Simulation summary

Task: estimate the DFT (PBEsol) result for Cs3F2Br (space group P-3m1) ((10-10) biaxial strain, ε = -1.5%).
Answer: average volume per atom 31 Å^3/atom

Task: estimate the LAK result for nickel tin fluoride (NiSnF6) (space group R-3) (-1% [0001] uniaxial strain).
Answer: magnetic moment 0.2 μB/atom